tetragonal Si<sub>5</sub>GeSn<sub>4</sub> (No. 119) by r2SCAN => unit-cell edge length a 4.191 angstrom, length of lattice vector c 29.62 angstrom
trigonal CuRu<sub>11</sub>Ir<sub>15</sub>Co<sub>9</sub> (No. 157) by r2SCAN => unit-cell edge length a 4.654 angstrom, length of lattice vector c 25.41 angstrom
YPd<sub>2</sub>Sn, (110) slab, about 7 Å thick by PBEsol => unit-cell edge length a 4.733 angstrom, unit cell dimension b 6.694 angstrom, mean NN distance 2.800 angstrom, thickness d from the bottommost to the topmost atom 4.949 angstrom
Ag2ZnSiS4 (Pmn21) by r2SCAN => unit-cell edge length a 7.321 angstrom, unit cell dimension b 7.046 angstrom, length of lattice vector c 6.444 angstrom
ZrPd14Au (P4/mmm) by r2SCAN => unit-cell edge length a 5.593 angstrom, length of lattice vector c 7.855 angstrom
Hf6IrSb2 (P31m) by r2SCAN => unit-cell edge length a 7.782 angstrom, length of lattice vector c 3.616 angstrom
SrPdAg (Imma) by r2SCAN => unit-cell edge length a 5.582 angstrom, unit cell dimension b 5.834 angstrom, length of lattice vector c 8.021 angstrom, density ρ 7.677 g/cc, mean NN distance 2.982 angstrom, mean nearest-neighbour (NN) distance of strontium for a coordination number of 16 3.377 angstrom
B2 PtAl (Pm-3m) by r2SCAN => unit-cell edge length a 3.066 angstrom, density ρ 12.79 g/cc, mean NN distance 2.655 angstrom, mean nearest-neighbour (NN) distance of platinum for a coordination number of 8 2.655 angstrom; vs measured: PtAl (P213): density 12.8 g/cm³ (X-ray)